Within r2SCAN+U, MoCdCsF6 (space group Imma, orthorhombic) is found to have a mean spins with what they induce (Mo) of 3 μB. Within r2SCAN+rVV10, NpNi2Na2Te4 (space group C2/m, monoclinic) is found to have a field gradient Vzz (Na) of -0.15 ×10²¹ V/m², a field gradient's asymmetry (Na) of 0.64, a quadrupole coupling size (Na) of 0.375 MHz, a highest NQR line (Na) of 0.200 MHz, a field gradient Vzz (Ni) of 4.44 ×10²¹ V/m² and a field gradient's asymmetry (Ni) of 0.73. VNbBa2S6 (space group C2/m, monoclinic) was studied in r2SCAN, where its electron mass (along b) equals 0.40 m_e, its electron mass (at 2° from a) equals 1.2 m_e and its electron mass (at 2° from the normal to the ab plane) equals 9.6 m_e. ordered ZrSn0.5Ge0.5Te (space group P-4m2, tetragonal) was studied in r2SCAN, where its unscreened plasma energy of free electrons equals 1.83 eV, its least unscreened plasma energy over polarisations equals 0.84 eV, its lowest plasmon equals 17.25 eV, its sunlight absorbed by an opaque piece equals 51 %, its daylight through a 10 nm film equals 22 % and its width of hyperbolic range equals 0.35 eV.